DFT results

| Formula | Symmetry | Case | Theory | Remark | Result |
|---|---|---|---|---|---|
| an N vacancy near the interface of Si4O5N2 on Si(001) | - | 1.7 Å into the amorphous Si4O5N2 from interface 1, at a site bonded to 3 Si | HSE06 hybrid DFT | one site in one model; a metastable level; a lower state of another sort isn't counted; not converged with the cell's size; this method missed its lab check; includes rebonding | mass-weighted displacement ΔQ between the charge states (0/-1) 8.8 amu^½ Å |
| clean Si(100)-p(2×2) surface with asymmetric dimers | - | Cl atom (bonded to Si of the surface; one of 2 alike) of reacted SnCl4 (split into Cl2Sn (on Si) and 2 × Cl (on Si)), adsorbate coverage of 0.85 per nm² | HSE06 ΔSCF on r2SCAN+rVV10 geometries | not checked against measurements; other products may be lower | core-level Cl 2p3/2 binding-energy shift (relative to Cl bonded to Sn in gaseous SnCl4) -2.18 eV |
| initially bare Cu(110), after adsorbing 16.7 F per nm² | - | removal of one surface atom as CuF(g), 0.72 nm² cell | RPBE//r2SCAN+rVV10 | not checked against measurements; a rebuilt layer, which a real surface needn't reach; an upper bound | removal energy (at the easiest site found, with any ligands taken from the surface) 1.97 eV |
| Si-Si scission by H2O(l) (Si model cluster: Si(SiH3)3-SiH3) | - | in neat water with 3 additional explicit waters, direct route without adduct formation | ωB97M-V/C-PCM//B3LYP-D4 | this method missed its lab check; the change with temperature is unreliable | log10 of the Eyring rate per bond in s⁻¹ (80 °C, in pure water) -13.2; log10 of the Eyring rate per bond in s⁻¹ (160 °C, in pure water) -9.7 |
| CH3CH2CH2CH2(a) → CH3CH2CH2CH(a) + H(a) on the Co(0001) facet | - | - | r2SCAN+rVV10//rev-vdW-DF2 | not checked against measurements | reaction energy (each species adsorbed separately) 0.20 eV |
| low-density amorphous structure of InGaZnO4 at 5.24 grams per cubic centimetre | - | Zn atom (bonded to 4 O; 3.83 Å from the defect) at interstitial H (charge -1; as a hydroxyl; nearest metals Zn at 2.4 Å, Zn at 2.5 Å, Zn at 2.6 Å, In at 3.1 Å and Ga at 3.3 Å) | LAK on r2SCAN geometries | such values missed their lab check; a learned potential made the glass; metals trap two of the electrons, and in HSE06 such forms are almost never as stable as charge +1; includes a lasting rearrangement of the glass; the sign means little, as η is near 1 | quadrupole coupling C_Q of ⁶⁷Zn 30.0 MHz |
| Y,Gd-codoped polar orthorhombic (Pca2_1) Hf0.5Zr0.5O2 with Y on 6.25% and Gd on 6.25% of the cation sites and compensating vacancies on 3.12% of the O sites | - | unstressed, one Hf14Zr14Y2Gd2O62 SQS, +P to −P along the lowest unconstrained path located, 32 f.u. switched | GGA-PBEsol | not checked against measurements | switching barrier 62.5 meV per formula unit |
| tungsten (W) | Im-3m, no. 229 | vacancy-assisted Cu migration, occupying the W lattice site, associated with a missing W atom | RPBE on r2SCAN geometries | the same calculation in r2SCAN missed its lab check on differences between solutes | activation energy of diffusion with equilibrium vacancies 4.75 eV; activation energy of diffusion at a fixed vacancy concentration 1.51 eV |
| germanium (space group Fd-3m) with a substitutional antimony concentration of 1.4×10²¹ atoms/cm³ (3.12 at.%) | - | neutral dopants on a regular lattice, r2SCAN cell of the dopant-free crystal, SOC off, L valley used for the CBM | LAK on r2SCAN geometries | not checked against measurements | calculated band gap of the undoped host 0.754 eV |
| CoCp(CO)2 adsorbed on amorphous SiO2 with 4.1 Si-CH3 per nm² | - | coverage 0.69 per nm², intact | ωB97M-V//r2SCAN+rVV10 | not checked against measurements; one small patch, and a learned potential made the glass | adsorption energy (negative if bound) -0.74 eV |
| CH3O(a) → CH3(a) + O(a) on the Mo(321) facet | - | - | harmonic transition-state theory on r2SCAN+rVV10//rev-vdW-DF2 | the same calculation in rev-vdW-DF2 missed its lab check on barriers | log10 of the forward rate constant in s⁻¹ (200 °C) -1.3; log10 of the forward rate constant in s⁻¹ (300 °C) 1.2; log10 of the forward rate constant in s⁻¹ (400 °C) 3.0; log10 of the backward rate constant in s⁻¹ (300 °C, per site at unit coverages) -12.9 |
| CH2CHCH(CH2)O(a) → CH2CH(O)CHCH(a) + H(a) on the Ir(111) facet | - | - | r2SCAN+rVV10//rev-vdW-DF2 | not checked against measurements | reaction energy (each species adsorbed separately) -0.06 eV |
| N-doped tetragonal (P42/nmc) HfO2 with N on 3.12% of anion sites and charge-compensating O vacancies on 1.56% of O sites | - | fully relaxed Hf32O61N2 supercell | DFT-LDA | the same calculation in r2SCAN+rVV10 missed its lab check; the tetragonal cell is distorted, and is tetragonal only on average | energy relative to the polar Pca21 phase 48.4 meV per formula unit |
| (11-20)-oriented 180° domain wall in InN with the wurtzite structure | - | armchair inversion domain wall, biaxial strain of +2% normal to the polar axis | r2SCAN meta-GGA | not checked against measurements; one structure has almost no gap | wall energy 213.8 mJ/m²; barrier for the whole wall to move one step 161.3 mJ/m² |
| rearranged form of fluorinated β-Ga2O3(010), with terminal F and bridging F | - | recoil ejection of F from the surface, momentum imparted along the outward normal to the topmost atom, F, held to the surface by 1 F-Ga bond, 1.37 nm² surface cell at 0 K | r2SCAN meta-GGA | - | length of its F-Ga bond to the surface (before the kick) 1.73 Å; Bader charge of the kicked F (before the kick) -0.67 e; mean Bader charge of the Ga bonded to it (before the kick) 2.04 e |
| a-HfO2 (6.7 OH/nm²) | - | Mg atom (bonded to 6 C, and to 2 O of the surface) of intact adsorbed MgCp2, adsorbate coverage of 0.84 per nm² | PBEsol ΔSCF on r2SCAN+rVV10 geometries | not checked against measurements; one small patch, and a learned potential made the glass; partly dissociated, with a bond stretched by over 18% | core-level Mg 2p3/2 binding-energy shift (relative to Mg bonded to 10 C in gaseous MgCp2) -2.07 eV |
| a-Si3N4 with an areal density of 4.3 per nm² for NH2 and 4.3 per nm² for NH | - | reaction [C2H2N3]* + Hf(NMe2)4 → NMe2* + [C2H2N3]Hf(NMe2)3 (Hf(NMe2)4 = tetrakis(dimethylamido)hafnium) at a full inhibitor layer of 1,2,4-triazole (bound by triazole + NH2* → C2H2N3* + NH3; 3.4 per nm²), less one molecule per cell,, 1.16 nm² of surface per supercell | r2SCAN+rVV10 | not checked against measurements; its edge-sharing tetrahedra may be unusually reactive; one patch of a glass that a learned potential made; the slab has a lower form | transition-state energy (relative to the separated reactants) 0.61 eV; activation barrier (from the adsorbed state) 1.97 eV; reaction energy (from the separated reactants to the adsorbed products) -1.60 eV; reaction energy (from the separated reactants to the separated products) -0.81 eV |
| C14 Zn2Mg | - | structure optimized with r2SCAN | LAK | - | mean Fermi velocity 9.09 ×10⁵ m/s |
| amorphous In-Ga-Zn oxide (In:Ga:Zn = 1:3:2) | - | O atom (bonded to 1 Ga and 2 Zn at 1.80 to 2.02 Å), defect-free, quenched sample 1 | HSE06 on r2SCAN geometries | such values missed their lab check; a learned potential made the glass | quadrupole coupling C_Q of ¹⁷O 4.77 MHz |
| 4H-silicon carbide | - | Si self-interstitial, 4H polytype, charge -1, spin 1/2, about C1 symmetry, nucleus: Si with 4 C at 1.79 to 1.89 Å, 2.82 Å from the atom with the most spin | r2SCAN on HSE06 geometries | this charge is never the stable one | net spin on the atom (in its Voronoi cell) 0.014 electrons |
| wurtzite-type AlN with lanthanum substituted on 16.7% of the cation sites | - | relaxed lattice parameters and positions (zero stress), one Al40La8N48 SQS, no configurational averaging | HSE06 hybrid DFT | - | longitudinal sound speed along c at open circuit 8.72 km/s |
| 2H-aluminum nitride | - | substitutional Ti on the Al site, +1 charge state, 1 × 10²⁰ defects per cm³, excluding phonon scattering by free carriers | HSE06 (partly with r2SCAN force constants) + T-matrix and Boltzmann transport | the same calculation in r2SCAN missed its lab check on dopants that give free carriers; the defect's scattering is probably a little low | lattice thermal conductivity at 300 K (perpendicular to c) 236 W/(m K); lattice thermal conductivity at 300 K (along c) 216 W/(m K) |
| free-standing (0001) film of 4 cation layers cut from hexagonal (P-3m1) La2O3 | - | indexing cell: 3.9 × 3.9 × 6.1 Å, adsorbates: none | r2SCAN+rVV10 | not checked against measurements | mean cation Bader charge in cation layer 1 (counted from the surface, mean of both faces) 2.08 e; mean cation Bader charge in cation layer 2 (counted from the surface, mean of both faces) 2.08 e |
| gas-phase reaction ScCp3 + NH3 → ScCp2(NH2) + CpH | - | - | transition-state theory on r2SCAN-D4//PBE0-D3(BJ) | not checked against measurements; the saddle lies below the separated products; the barrier from the reactants' complex may be much higher | log10 of the rate per molecule in s⁻¹ under 100 Pa of the co-reactant (200 °C) 1.3; log10 of the rate per molecule in s⁻¹ under 100 Pa of the co-reactant (300 °C) 1.5; log10 of the rate per molecule in s⁻¹ under 100 Pa of the co-reactant (400 °C) 1.7 |
| HCl on the Co/Si-terminated (110) surface of CoSi2 | - | - | rev-vdW-DF2 | - | zero-point energy change on adsorption 0.04 eV; net Bader charge on the adsorbate 0.03 e; work function change on adsorption (one adsorbate per 1.21 nm²) -0.36 eV; highest harmonic wavenumber of the adsorbate 2738 cm-1 |
| Al2O3-covered, indium-terminated InAs(001) | - | In atom (bonded to 3 O at 2.14 to 2.25 Å and 2 As at 2.66 to 2.91 Å; at the interface) in a stack | r2SCAN ΔSCF on HSE06 geometries | atoms' shifts narrowly missed their lab check; one small model of the interface | core-level In 3d binding-energy shift (relative to the mean line inside the InAs) 0.39 eV |
| gaseous WOBr4 | - | name: tetrabromooxotungsten | ωB97X-D3(BJ) | - | Hirshfeld charge on the W atom 0.59 e; Hirshfeld charge on the O atom -0.22 e; Hirshfeld charge on each Br atom -0.09 e |
| amorphous Ga-Zn-O with Ga:Zn = 1:5 | - | Zn atom (with a share of the trapped electrons; neighbours O at 1.95 and 1.99 Å; nearest metal Zn at 2.39 Å; 1.36 Å from the defect) at an O vacancy (charge 0; the missing O was bonded to 4 Zn; nearest metals Zn at 1.4 Å, Zn at 1.9 Å, Zn at 1.9 Å, Ga at 3.3 Å and Zn at 3.5 Å) | r2SCAN ΔSCF | not checked against measurements; a learned potential made the glass | core-level Zn 2p binding-energy shift (relative to its element's mean in the defect-free film) 0.68 eV |
| LiAu3 | Pm-3m | r2SCAN structure | r2SCAN + spin-orbit coupling | - | ballistic conductance per area (across the (001) plane) 0.516 ×10¹⁵ S/m²; ballistic conductance per area (across the (110) plane) 0.554 ×10¹⁵ S/m²; ballistic conductance per area (across the (111) plane) 0.560 ×10¹⁵ S/m² |
| alpha-aluminium oxide | R-3c, no. 167 | complex of the O self-interstitial and a H interstitial defect, charge 0, spin 1/2, about C1 symmetry, nucleus: H with 1 O at 1.00 Å, part of the defect, 2.29 Å from the atom with the most spin | DD-PBE0 on HSE06 geometries | this charge is never the stable one | isotropic ¹H hyperfine coupling a -21.6 MHz; axial ¹H hyperfine coupling b (A∥ = a + 2b) 18.6 MHz; net spin on the atom (in its Voronoi cell) 0.009 electrons |
| lutetium monosilicide (LuSi) | Cmcm, no. 63 | with b the longest axis and c the shortest | PBEsol + Boltzmann transport with electron-phonon scattering | the same calculation in r2SCAN missed its lab check | phonon-limited resistivity at 295 K (along a) 48.7 μΩ cm; phonon-limited resistivity at 295 K (along b) 29.6 μΩ cm; phonon-limited resistivity at 295 K (along c) 9.14 μΩ cm; phonon-limited resistivity at 295 K (from the conductivity's mean over directions) 18.3 μΩ cm; electron mean free path at 295 K, as ρλ over the phonon-limited resistivity 9.00 nm |
| isolated neutral Cu–Cd atom pair | - | lowest electronic state found, head-on collision, vs. center-of-mass energy | scalar-relativistic ωB97M-V | not checked against measurements | distance of closest approach (at 1000 eV) 0.618 Å; distance of closest approach (at 3000 eV) 0.4468 Å |